crystal; system; functional; remark; result
Ir monomer on Ru(0001); unreacted with the surface; RPBE; the same calculation in r2SCAN+rVV10 missed its lab check; energy released on adsorbing a free atom from vacuum (positive if exothermic) 5.43 eV
tetragonal P42/nmc phase of Hf₀.₅Zr₀.₅O₂ with Sc on 6.25% of the cation sublattice, 1.56% of O sites vacant for charge compensation and a further 1.56% vacant without compensation; stress-free, one quasi-random Hf15Zr15Sc2O62 cell; HSE; "not checked against measurements; the tetragonal cell is distorted, and is tetragonal only on average"; "smallest of the three pseudocubic lattice parameters 5.071 Å; length of the middle pseudocubic axis 5.072 Å; max(a_pc, b_pc, c_pc) 5.170 Å"
first transition state in the aqueous cleavage of the Si-C bond of Si(OH)3-CH3 (a cluster model of a low-k organosilicate) by water (helped by ethylenediamine); "3 further explicit waters, etchant at 1 mol/L, associative path; at this point: Si-O forms and H transfer"; B3LYP-D4/C-PCM; -; "Si–C(leaving group) distance 1.874 Å; imaginary frequency (absolute value) 599 cm⁻¹; incipient Si–O bond length 2.071 Å; attack angle relative to the bond to the leaving group 87 °"
a-SiO₂ slab with 4.1 surface OH per nm²; "reaction O-[C4H12NSi]* + WF6 → O-WF5* + [C4H12NSi]F at a full inhibitor layer of bis(dimethylamino)dimethylsilane (bound by SiMe2(NMe2)2 + H* → SiC4H12N* + C2H7N; 2.1 per nm²), less one molecule per cell,, 1.45 nm² cell, gas at 10 Pa"; transition-state theory on r2SCAN+rVV10; "not checked against measurements; one patch of a glass that a learned potential made; the reference layer relaxed to a lower form; the slab has a lower form; with estimated vibrations"; "log10(r_net / s⁻¹) per site at 250 °C, competing reactions neglected -15.8; log10(r_net / s⁻¹) per site at 400 °C, competing reactions neglected -12.4; log10(r_net / s⁻¹) per site at 550 °C, competing reactions neglected -10.2"
Si₃Ge (P-4m2) at a substitutional B doping level of 1.5×10²¹/cm³ (4.17% of Si positions); ordered alloy, periodic array of neutral dopants, site beside 4 Si, at the undoped r2SCAN lattice, site symmetry -42m, no spin-orbit coupling; HSE06 on r2SCAN geometries; "not checked against measurements; another form is close in energy, and other methods may prefer it"; "energy of the conduction valley at 0.33 of the way from Γ to Z relative to the band edge (undoped host) 0.180 eV; change on doping in the energy of the conduction valley at 0.33 of the way from Γ to Z relative to the band edge 0.077 eV"
isolated Rh⁰–I⁰ atom pair; lowest electronic state found, classical scattering by the repulsive part of the potential, Rh striking I at rest, by laboratory energy; scalar-relativistic r2SCAN; not checked against measurements; "nuclear stopping cross section at 181 eV 479 eV Å²; nuclear stopping cross section at 543 eV 946 eV Å²; nuclear stopping cross section at 1811 eV 1770 eV Å²; nuclear stopping cross section at 5433 eV 2890 eV Å²"
the gas-phase reaction Zr(MeCp)(OiPr)3 → Zr(MeCp)(OH)(OiPr)2 + propene; -; r2SCAN-D4//PBE0-D3(BJ); not checked against measurements; ΔH_rxn at 298 K 75.7 kJ mol⁻¹
β-Si₃N₄(0001) with surface densities of 6.0 nm⁻² for NH₂ and 6.0 nm⁻² for NH; band of the scissor of NH2 bonded to Si (4 modes per cell) at the reacting site before the step N-H* + SiMe3(NMe2) → N-SiMe2(NMe2)* + CH4, 1.5 nm² cell; GGA-PBEsol; not checked against measurements; IR intensity per cell with the field normal to the surface 120 km/mol
4H-silicon carbide; calcium substitutional on silicon, on the quasi-cubic site of Si, net spin 2 μB at charge 0 and 1 μB at charge -1; r²SCAN; "the spin is unsure; this method missed its lab check"; "(0/1−) level relative to the valence band maximum 0.79 eV; (0/1−) level's depth below the conduction band minimum 1.82 eV"
macedonite (PTO); zirconium substitutional on lead; HSE; -; "closest zirconium–oxygen distance, charge state +2 2.14 Å; Zr dopant offset from the lattice site at q = +2 0.28 Å; closest zirconium–oxygen distance, charge state +1 2.16 Å; Zr dopant offset from the lattice site at q = +1 0.28 Å"
Si(111):H with one H per top Si; etch step (*Si)3SiF + HCl(g) → (*Si)2SiClF + *SiH (HCl breaking the Si-Si back bond), 1.15 nm² cell; RPBE//r2SCAN+rVV10; not checked against measurements; "energy of adsorption before the reaction step (negative if bound) -0.03 eV; ΔE_rxn (separated reactants → product) 0.46 eV"
chlorinated monoclinic HfO2(-111), with 9.2 Cl per nm²; reaction Hf* + 4 Cl* + THF(g) → Hf vacancy + HfCl4(THF)(g) at a top Hf atom (originally bonded to 4 O and 3 Cl), 1.31 nm² cell; r2SCAN+rVV10; "not checked against measurements; includes the strain of a crowded layer; may include a rearrangement of the surface"; overall reaction energy per atom removed 0.52 eV